Calculated properties

r2SCAN+rVV10 predicts that H$_2$S/CoSi$_2$(111), clean surface, Si-Co-Si trilayer termination (undissociated, 0.91 molecules/nm²) (remark: at best metastable, as a reacted form is lower in r2SCAN+rVV10) has a shortest S_ads–Co_surf bond distance of 2.24 Å and a largest change in sulfur-hydrogen bond length on adsorption of 0.020 Å.